First-principles data

benzaldehyde adsorbed on amorphous SiO2 with 4.1 Si-CH3 per nm², adsorbed without dissociation, 0.69/nm² by r2SCAN+rVV10 (remark: one small patch, and a learned potential made the glass; at best metastable, as a reacted form is lower in r2SCAN+rVV10) => closest-contact distance between adsorbate O and surface Si atoms not bonded to each other 3.02 Å